compound; system; method; remark; result
a free-standing (101) film of 12 cation layers cut from polar orthorhombic (Pca21) ZrO2; polar axis c, with 1 × (OH⁻ added on the positive face and H⁺ added on the negative face) per 37 Å² cell; r2SCAN+rVV10; not checked against measurements; "mean cation Bader charge in cation layer 1 (counted from the polarization's positive face) 2.62 e; mean cation Bader charge in cation layer 2 (counted from the polarization's positive face) 2.66 e; mean cation Bader charge in cation layer 3 (counted from the polarization's positive face) 2.68 e; mean cation Bader charge in cation layer 4 (counted from the polarization's positive face) 2.68 e; mean cation Bader charge in cation layer 5 (counted from the polarization's positive face) 2.68 e; mean cation Bader charge in cation layer 6 (counted from the polarization's positive face) 2.68 e"
a free-standing (100) film of 6 cation layers cut from monoclinic (P21/c) Hf0.5Zr0.5O2; Hf and Zr in alternate planes, at +1.5% biaxial strain, bare; r2SCAN+rVV10; not checked against measurements; "mean cation Bader charge in cation layer 1 (counted from the surface, mean of both faces) 2.57 e; mean cation Bader charge in cation layer 2 (counted from the surface, mean of both faces) 2.65 e; mean cation Bader charge in cation layer 3 (counted from the surface, mean of both faces) 2.66 e"